clean Si(001) 2×1, reaction C2H4(g) → C2H4* (addition to dangling bonds; one C atom bonds to each site) at neighbouring atoms of two dimers in one row (bare Si and bare Si), surface cell area 2.36 nm²
functional: transition-state theory on r²SCAN+rVV10
remark: this method missed its lab check on barriers; a state with two lone dangling bonds may have a lower, spin-polarized form
log10(rate/s⁻¹) per free site from the gas at 1 Torr, 800 °C: 4.6
log10(rate/s⁻¹) per free site from the gas at 1 Torr, 1000 °C: 4.3
log10 of the rate coefficient in s⁻¹ for crossing the barrier out of the adsorbed state at 400 °C: 11.3
log10 of the rate coefficient in s⁻¹ for crossing the barrier out of the adsorbed state at 600 °C: 11.6
log10 of the rate coefficient in s⁻¹ for crossing the barrier out of the adsorbed state at 800 °C: 11.8
log10 of the rate coefficient in s⁻¹ for crossing the barrier out of the adsorbed state at 1000 °C: 11.9

Cl/Si(001)-(2×1), reaction GeCl2(g) + Cl* → GeCl3* (insertion in a surface bond) at a surface Ge atom next to Ge, surface cell area 2.36 nm²
functional: transition-state theory on RPBE//r²SCAN+rVV10
remark: not checked against measurements
log10(rate/s⁻¹) per free site from the gas at 1 Torr, 400 °C: -9.0
log10(rate/s⁻¹) per free site from the gas at 1 Torr, 600 °C: -6.6
log10(rate/s⁻¹) per free site from the gas at 1 Torr, 800 °C: -5.1
log10(rate/s⁻¹) per free site from the gas at 1 Torr, 1000 °C: -4.1

a-SiO$_2$ (4.1 OH/nm²), etch step (*O)Si(OH)3 + H2O(g) → *OH + Si(OH)4(g) (H2O breaking the last Si-O back bond, with a neighbouring group of the surface as the proton's relay; once the site has reacted with 2 H2O), surface Si with pre-reaction bonds to O of 1.61, 1.61, 1.63 and 1.65 Å, of which the 1.63 Å one breaks, lateral cell area 1.45 nm²
functional: transition-state theory on HSE06-D3(BJ)//r²SCAN+rVV10 with a CCSD(T) cluster correction
remark: r2SCAN+rVV10 missed its lab check on barriers; one patch of a glass that a learned potential made; one site of one small amorphous model; the products lie above the transition state; the surface is metastable, as it has a lower form
log10(r/s⁻¹) for barrier crossing per vacant site from the gas at 1 Torr and 25 °C: -15.3
log10(r/s⁻¹) for barrier crossing per vacant site from the gas at 1 Torr and 250 °C: -8.6
log10(r/s⁻¹) for barrier crossing per vacant site from the gas at 1 Torr and 600 °C: -4.9
common logarithm of the rate coefficient in s⁻¹ for crossing the barrier from the adsorbed state at 25 °C: -14.8
common logarithm of the rate coefficient in s⁻¹ for crossing the barrier from the adsorbed state at 250 °C: -3.9
common logarithm of the rate coefficient in s⁻¹ for crossing the barrier from the adsorbed state at 600 °C: 1.8